Simulation summary

Q: What does GGA-PBE give for Sr2SnZrO6 (space group Amm2)?
A: The volume is 14 Å^3/atom.

Q: What does HSE06@PBE give for ZrGe2SiO8 (space group C2)?
A: The calculated electronic band gap is 6.2 eV.

Q: What does GGA-PBE give for K4ZnBiAs (space group R3m) (-0.5% equibiaxial strain in (10-10))?
A: The lowest zone-center optical phonon frequency (negative if imaginary) is 24.64 cm⁻¹.

Q: What does GGA-PBEsol give for Ti2PSn (space group P6_3/mmc)?
A: The E_form is -0.9 eV atom⁻¹.

Task: estimate the MACE-MPA-0+D3(BJ) (machine-learned potential) result for InGaSSe (space group R3m) (under uniaxial strain of +3% in the [11-20] direction).
Answer: strain energy per atom 5.124 meV atom⁻¹ and uniaxial stress (tension positive) 2.047 GPa

Q: What does r²SCAN give for a two-dimensional structure of Sn2S3Se (uniaxial Δa/a0 = +3%, with a the shortest lattice vector)?
A: The resulting in-plane strain in the transverse direction is -0.754 %.

Task: estimate the GGA-PBE result for InGaAl3As5 (space group R3m) (+0.75% equibiaxial strain in (0001)).
Answer: volume 25 Å^3/atom

Task: estimate the GGA-PBEsol result for CoNiB2 (space group P2_1/m) (under uniaxial strain of -1.6% in the [001] direction) (remark: doubtful: the average over energy may be far from the value at the Fermi level itself, and can even change the other way).
Answer: average DOS within approximately ±0.2 eV of the Fermi level 0.460 states/eV per atom